DFT results

Within VASP (PBE), As-doped Si(001) with +4% applied strain in Br ambient (Δμ_Br = −0.46 eV) is found to have a specific surface energy of 0.712 J m⁻², a Δμ at which the surface clears of -0.990 eV, a mean surface stress τ of -0.0479 N/m and an absolute chemical potential offset from the nearest phase boundary of 0.46 eV.